Calculated properties

Formula  Space group  Case  Theory  Remark  Result
hexagonal CdSe(11-20) surface  P63mc, no. 186  top layer CdSe, then CdSe  r²SCAN+rVV10  -  mean in-plane tensile surface stress 0.3 N/m
monoclinic HfO2  P21/c  N on O's site next to N on O's site  r²SCAN  -  Eb (positive if bound) for (N(O)-N(O))•••• formed from N(O)•• + N(O)•• 3.43 eV; Eb (positive if bound) for (N(O)-N(O))••• formed from N(O)• + N(O)•• 3.88 eV; Eb (positive if bound) for (N(O)-N(O))•• formed from N(O)× + N(O)•• 3.33 eV; Eb (positive if bound) for (N(O)-N(O))• formed from N(O)′ + N(O)•• 2.43 eV; Eb (positive if bound) for (N(O)-N(O))′′ formed from N(O)′ + N(O)′ -0.23 eV
TiFeP  Pnma  dilute Ta solute  r²SCAN  it replaces Ti  heat of solution ΔH_sol at the solubility limit 0.11 eV; solute relaxation volume 0.8 Å³ per solute atom
orthorhombic GaLaO3  Pnma, no. 62  O(i) center  r²SCAN with HSE06 band edges  further charges may be stable  0–0 transition energy for hole capture starting from charge state -2 2.76 eV; relaxation energy E_rel (hole capture, initial charge -2) 1.43 eV; luminescence band maximum for radiative capture of a hole by the defect with charge -2 1.33 eV; 300 K emission peak width (FWHM) for capture of a VBM hole by the -2 charge state 0.70 eV
triclinic AuGaTe3  P-1, no. 2  -  r²SCAN+rVV10  -  calculated electronic band gap of a single layer 0.99 eV; calculated minimum direct band gap of the monolayer 1.07 eV; calculated single-layer band gap including spin-orbit interaction 0.92 eV
ferroelectric H2KO4P(110) surface  -  top layer H, then HO2, from the bulk band edges  HSE06  -  ionisation energy 7.96 eV
HoPd2Sn  Fm-3m  (111) surface, ending in half a plane of Ho over Pd  r²SCAN  -  outward relaxation of surface Ho atoms relative to the slab center -0.21 Å
triclinic IrO9P3(010) surface  P-1, no. 2  top layer a half-occupied layer of O, then a half-occupied layer of Ir, a half-occupied layer of O and O, from the bulk band edges  HSE06  -  ionisation energy 8.51 eV
orthorhombic AlGaInSb3  Imm2, no. 44  Al(Ga) center, optimal growth conditions for forming the defect  r²SCAN+rVV10 with HSE06 band edges  -  formation energy (EF = Eg/2) 0.00 eV
TlAgTe  Pnma  Te on Tl's site, in the growth that favours it most  r²SCAN+rVV10 with HSE06 band edges  -  formation energy (EF = Eg/2) 0.67 eV
orthorhombic AgBaLaSSe2  Cmcm, no. 63  Va(La) center, optimal growth conditions for forming the defect  r²SCAN+rVV10 with HSE06 band edges  further charges may be stable  formation energy (EF = Eg/2) 1.73 eV
orthorhombic Cd2HgSeTe2  Cmc21, no. 36  Va(Cd) center  HSE06  further charges may be stable  (2+/0) CTL above the VBM 0.23 eV; (2+/0) CTL below the CBM 0.78 eV; (0/2-) CTL above the VBM 0.60 eV; (0/2-) CTL below the CBM 0.41 eV
Cu2Al2Te3Se  C2  (20-1) surface, ending in Cu over Se, from the bulk band edges  r²SCAN+rVV10  -  ionisation energy 5.02 eV
monoclinic BiNbO4(100) surface  C2/c, no. 15  top layer a half-occupied layer of Bi, then O  r²SCAN  -  mean in-plane tensile surface stress -1.6 N/m
orthorhombic Ba3Cu2O5(112) surface  Immm, no. 71  top layer a half-occupied layer of BaO, then Cu, from the bulk band edges  HSE06  -  electron affinity (EA) 2.25 eV
hexagonal Mo3Se3Tl(10-10) surface  P63/m, no. 176  top layer Se, then Tl  r²SCAN  -  surface energy per unit area 0.14 J m-2